Formula  Space group  Theory  Result
InBiNa2O4  P2/m  r2SCAN shifted to the HSE06 gap  static index of refraction (electronic only) 2.12; ion-clamped dielectric constant 4.47; refractive index at a wavelength of 589 nm 2.21; optical birefringence (λ → ∞) 0.162; refractive-index anisotropy at 589 nm 0.183; Vd 16
RhPa2C2  I4/mmm  r²SCAN  wavelength of the dip in R(λ) 700 nm; dip reflectance 46 %
Rh2CaP2  P-3m1  r²SCAN  ε2^inter(0.5 eV) 29; ε2^inter(0.75 eV) 20; ε2^inter(1 eV) 21; ε2^inter(1.25 eV) 6.3; ε2^inter(1.5 eV) 7.3; ε2^inter(2 eV) 13
BiBa2Li2P  P-6m2  r2SCAN+rVV10  hole effective mass in the ab plane 0.33 mₑ; effective mass of holes in the c direction 0.92 mₑ
Np3CeCs2O12  R-3m  r²SCAN  net magnetization 0.06 μ_B/atom
Y3Mg2Rh3Zn  Amm2  r²SCAN  ε1 at 633 nm -2.8; imaginary part of the relative permittivity at 633 nm 18
Al3Mn4V  P4/mmm  r²SCAN  Vzz(V) 1.46 ×10²¹ V/m²; EFG asymmetry parameter η at the V site 0.00; magnitude of the V quadrupole coupling constant 1.84 MHz; highest NQR transition frequency for V 0.395 MHz
Hf6AuSn  Pm-3  r²SCAN  L* value 84; color coordinate a* 0.00; color parameter b* 7; CIELAB chroma C* 7
Ca5Ag4  P21/c  r²SCAN  ⟨q_Bader⟩(Ca) 1.32 e; ⟨q_Bader⟩(Ag) -1.66 e
Pu2ThCa3N6  C2/m  r²SCAN  electron density-of-states effective mass 6.7 mₑ; effective DOS Nc (T = 300 K) 4.4e+20 per cm³; ΔE to next CB (same spin) 0.00 eV; separation between Ec↑ and Ec↓ 0.44 eV; valence-band hole effective mass 0.80 mₑ; hole density-of-states effective mass 1.8 mₑ
Sc4CSe3  Cmmm  r²SCAN  C11 177 GPa; C12 60.2 GPa; C13 69.0 GPa; C22 184 GPa; C23 37.5 GPa; C33 199 GPa
Zn6Pd5  Immm  r²SCAN  ε2^inter(0.5 eV) 79; ε2^inter(0.75 eV) 56; ε2^inter(1 eV) 30; ε2^inter(1.25 eV) 22; ε2^inter(1.5 eV) 17; ε2^inter(2 eV) 10
Hf2ON2  P1  HSE06  calculated direct gap Eg^dir 3.21 eV; calculated fundamental gap including spin–orbit effects 3.00 eV; calculated smallest same-k valence-to-conduction gap with SOC 3.21 eV
AgTl3K3Br8  C2/m  r2SCAN+rVV10  average on-site plus induced spin moment μs per Ag 1 μB
AlRhHf4  I422  r²SCAN  hyperbolic window width 0.00 eV; average interband ε₂ between 800 and 2500 nm 63
CdHCl  P2_1/c  HSE06  calculated direct gap Eg^dir 2.66 eV; calculated fundamental gap including spin–orbit effects 2.48 eV